First-principles data

formula & space group & case & method & remark & result & experimental value \\
\hline
CsRbH$_{2}$ & P4/mmm & - & DFT-PBEsol & - & volume 28.6 Å³ per atom & - \\
NbMo(010) & Cmmm & 13.6 Å thin film & DFT-PBE & - & work function 4.16 eV & - \\
LaSi$_{2}$TaO$_{8}$ & I$\bar{4}$m2 & neutral silicon vacancy (site 1 of 2), 36-atom simulation cell, with respect to the elemental phases & DFT-PBEsol & doubtful & defect formation energy 9.57 eV & - \\
B1 PbSe(001) & - & 18.5 Å thin film & DFT-r2SCAN & - & electron affinity 3.44 eV & PbSe (Fm-3m): electron affinity 4.2 eV \\
ilmenite CdSnO$_{3}$ & - & - & DFT-PBEsol & - & energy of formation -1.51 eV per atom & - \\
CoCu$_{2}$(0001) & P$\bar{3}$m1 & 12.7 Å thin film & DFT-PBEsol & - & net moment 0.53 μB per atom & - \\
NiCo3Si8 & Cmmm & neutral Co-on-Si antisite (next to 4 Co), 24-atom cell & DFT-PBEsol & - & density of states within about 0.4 eV of the Fermi level 0.368 states/eV per atom; spin polarisation near the Fermi level -1.72 %; net spin moment of the cell 0.677 μB & - \\
LaB$_{4}$C$_{2}$ & P4/mmm & neutral boron vacancy, 28-atom simulation cell, with respect to the elemental phases & DFT (LDA) & - & defect formation energy -0.65 eV & - \\
Si3H & P-3m1 & sheet, 1 layer & DFT-r2SCAN & - & electron affinity 3.67 eV & - \\
InScN$_{2}$(11$\bar{2}$0) & P3m1 & 5.3 Å thin film & DFT-PBEsol & - & mean distance to the nearest neighbour 2.049 Å; distance between the film's outermost nuclei 3.585 Å; shortest distance between two atoms 2.002 Å & - \\
Hf$_{2}$N$_{2}$O & I4/mmm & - & HSE06@PBE & - & calculated widest gap near the Fermi level 3.157 eV; calculated gap between filled and empty levels 3.157 eV & - \\
In$_{2}$AlGaSb$_{4}$ & P$\bar{4}$2m & - & DFT-PBEsol & - & volume 31.7 Å³ per atom & - \\